octafluorocyclobutane adsorbed on Si0.5Ge0.5(100), with OH on each dimer's Si and H on its Ge, on alternate sides of the row, coverage 0.82 per nm², intact / r2SCAN+rVV10 (remark: one random arrangement of the alloy) / min. nonbonded d(F···Ge), F in adsorbate, Ge in surface: 3.31 Å / maximum adsorption-induced C–F bond length change: -0.012 Å
NF3 adsorbed on H-terminated Ge(100)-(2×1) with one H per dimer atom, not dissociated, surface concentration 0.78E14 cm-2 / r2SCAN+rVV10 (remark: at best metastable, as a reacted form is lower in r2SCAN+rVV10) / min. nonbonded d(F···Ge), F in adsorbate, Ge in surface: 3.40 Å / maximum adsorption-induced F–N bond length change: 0.011 Å